DFT results

With r2SCAN+U, we obtain for Gd1 O16 V4 Y3 [C222] a relative volume change on filling with lithium of 6.7 %, an average Li intercalation voltage of 1.30 V, an energy above competing phases after full Li insertion of 111 meV atom⁻¹, a number of Li atoms inserted per formula unit of 4 and an average binding energy of interstitial Li of 1.30 eV.